Cl diffusion along the coincidence interface of Cu(111) with Al-terminated wurtzite AlN(0001), coincidence-site match of 13:9 surface cells, θ = 13.9°, AlN strain -2.2%, -2.2%
functional: RPBE
remark: the same calculation in r2SCAN missed its lab check; an idealized interface
energy barrier for Cl interstitial or interstitialcy migration along [-101]: 0.61 eV
energy barrier for Cl interstitial or interstitialcy migration along [1-21]: 0.61 eV

Cl diffusion along the Σ5 (001) twist GB in fcc Rh
functional: r2SCAN
remark: this method missed its lab check; may depend on the cell's width
energy barrier for Cl interstitial or interstitialcy migration along [310]: 1.29 eV
energy barrier for Cl interstitial or interstitialcy migration along [-130]: 1.29 eV